crystal, symmetry, system, theory, ionization potential [eV]
Cd₂GeO₄ (cadmium orthogermanate), R-3, (11-20) face, DFT (r2SCAN), 7.17